[r2SCAN+rVV10] Ti2ZrGe(110) in P42/n: surface energy γ = 1.92 J/m²
[r2SCAN+rVV10] MnAsS3(100) in C2/m: surface energy γ = 0.56 J/m²
[r2SCAN meta-GGA] MgAg2SiS4(230) in Pmn21 (remark: perhaps lowered by a distortion): surface energy γ = 0.32 J/m²
[r2SCAN meta-GGA] PdMg15S16(310) in Im-3m: surface energy γ = 0.66 J/m²